* *Al(CH3)2Cl + *TiF4 → *Al(CH3)2ClF + *TiF3 on Al-terminated Al3Ti(110): r²SCAN+rVV10//rev-vdW-DF2 (remark: this method puts whole depositions too far uphill; an adsorbate has partly split; may include the slab's own magnetism) Δ_rE for separately adsorbed species 0.18 eV